crystal, symmetry, theory, result
orthorhombic Y-Pd-Pt compound Y₄PdPt₃, Pmm2, DFT-r2SCAN, mean Bader basin volume (Y) 15.4 Å³; mean Bader basin volume (Pd) 27.2 Å³; mean Bader basin volume (Pt) 29.6 Å³
Ca2Mg2Cu, Ibam, DFT-r2SCAN, quadrupole coupling size (Mg) 2.81 MHz; highest NQR line (Mg) 0.835 MHz; field gradient Vzz (Cu) 3.07 ×10²¹ V/m²; field gradient's asymmetry (Cu) 0.48; quadrupole coupling size (Cu) 16.3 MHz; highest NQR line (Cu) 8.47 MHz